DFT results

Compound; Symmetry; Case; Functional; Remark; Result; measured
Cs2NaRhI4Br2; C2/m; -; r²SCAN+D3(BJ); -; cell volume per atom 37.8 Å³/atom; -
TaNb3As4O4; Cm; -; DFT (PBEsol); -; cell volume per atom 19.5 Å³/atom; -
barium metaniobate (BaNb2O6); C2/m; [001] axis strained uniaxially by -1.6%; DFT (r2SCAN); -; "ΔE vs. the undeformed cell 1.709 meV per atom; σ_uniaxial (tensile > 0) -2.234 GPa"; -
Y2AlSi2; Immm; -; hybrid DFT (HSE06); -; density of electronic states g(E) within roughly 0.2 eV on either side of the Fermi level 0.375 states/eV per atom; -
TiNbIn2; P4/mmm; -; DFT (PBEsol); -; calculated E_gap 0.00 eV; -
BaSrZnN2; I4mm; -; DFT (r2SCAN); doubtful: two programs disagree under PBEsol; m_e* 0.77 m_0; -
RbScO2; P4/nmm; -; DFT (PBEsol); -; formation energy from the elements -2.77 eV per atom; -
I8BrCl3; P1; -1.5% biaxial strain in the (100) plane; rVV10; -; "ΔE vs. the undeformed cell 1.075 meV per atom; average in-plane stress (tensile positive) -0.308 GPa"; -
Cu3In2Ge; P6/mmm; on the lattice of Ni3In2Ge; hybrid DFT (HSE06); -; frequency of the lowest Γ-point optical mode (negative values denote imaginary frequencies) 54.92 1/cm; -
In2Si2O7; C2/m; -2% uniaxial strain along [001]; hybrid DFT (HSE06); -; "longest center-to-vertex distance in the O coordination polyhedron 1.630 Å; avg. transverse strain ε_T 0.696 %"; -
MgHgZnSe3; P3m1; biaxially strained by -3% in the (11-20) plane; PET-MAD-S 1.6 (machine-learned potential); -; "ΔE vs. the undeformed cell 11.73 meV per atom; average in-plane stress (tensile positive) -2.361 GPa"; -
HP-bismuth sesquioxide; P31c; biaxially strained by -0.8% in the (10-10) plane; r²SCANh+SOC; -; "calculated min. direct gap 2.669 eV; ΔE vs. the undeformed cell 0.611 meV per atom; average in-plane stress (tensile positive) -0.781 GPa"; unstrained Bi2O3 (β, tetragonal, P-421c): band gap 2.58 eV
Fr2AsOCl4F; I4mm; [001] axis strained uniaxially by -2.4%; r²SCAN+SOC; -; calculated E_gap 2.34 eV; -
PtNiSi; F-43m; -; DFT (r2SCAN); -; "c44 63.40 GPa; ν (Hill average) 0.390; v_L (polycrystal) 4.928 km s⁻¹; isotropic aggregate V_S 2.095 km s⁻¹; Debye temperature derived from elastic moduli 293.5 K"; -
Li2MgCdP2; P-4m2; -; BLYP; -; calculated E_gap 1.63 eV; -
V4ZnAlN2; P-6m2; -; TM; doubtful: the cell isn't fully relaxed; cell volume per atom 11.5 Å³/atom; -
vanadium(IV) sulfide (VS2); P63mc; -; hybrid DFT (HSE06); doubtful; calculated E_gap 0.41 eV; -
AuCuIn2S4; I-4; -; BEEF-vdW; -; formation energy from the elements -0.43 eV per atom; -
BiN2F5; Immm; [010]–[100] shear strain: +1.2%; HSE06+D3(BJ); "doubtful: the differences between the cells may be largely numerical noise or rounding; without LO-TO splitting"; highest Γ-point phonon frequency 2480 1/cm; -
Nb2Mo2Se5Te3; P3m1; -; rVV10; -; magnetic moment per atom 0.10 Bohr magnetons per atom; -
ordered In0.75Ga0.25; Pm-3m; -; PET-OMAD-S (machine-learned potential); -; "v_L (polycrystal) 2.759 km s⁻¹; isotropic aggregate V_S 0.948 km s⁻¹; Debye temperature derived from elastic moduli 111.6 K"; -
Mn2ZnGaGe2; Cmcm; -; DFT (r2SCAN); -; mean separation ⟨d⟩ between zinc and its 9 closest neighbors 2.676 Å; -
SrGaInS4; P4/nbm; -; r²SCAN0; -; calculated min. direct gap 4.845 eV; -
RbAgZnO2; I4mm; lattice fixed to that of RbKZnO2; HISS; -; calculated min. direct gap 2.438 eV; -
MgTe; Fm-3m; -; r²SCAN+rVV10; -; energy relative to the R3m phase 41.82 meV per atom; -
Al6GaP3As4; R3m; -; PET-OMat-S (machine-learned potential); -; frequency of the lowest Γ-point optical mode (negative values denote imaginary frequencies) 42.26 1/cm; -
CsCl-type YZn; -; -; DFT (r2SCAN); -; "density of electronic states g(E) within roughly 0.2 eV on either side of the Fermi level 0.900 states/eV per atom; mean Fermi speed 3.871 10⁵ m/s"; -
BeZnTe2; R3m; biaxially strained by +3% in the (0001) plane; DD-PBE0; -; calculated E_gap 2.45 eV; -
ZrGaAl; P4/nmm; -; hybrid DFT (HSE06); -; density of electronic states g(E) within roughly 0.2 eV on either side of the Fermi level 0.339 states/eV per atom; -
Na3TaSe4; I-42m; -; SevenNet-0 (machine-learned potential); -; "G_VRH 4.68 GPa; Young's modulus (Voigt–Reuss–Hill average) 12.71 GPa; c11 21.46 GPa; c12 14.11 GPa; c13 11.22 GPa; c33 19.25 GPa"; -
YZnNiGe2; I-4m2; -; DFT (PBEsol); -; cell volume per atom 16.4 Å³/atom; -
Zr8CuRuRh2; I4/mmm; -; DFT (r2SCAN); -; density of electronic states g(E) within roughly 0.4 eV on either side of the Fermi level 0.737 states/eV per atom; -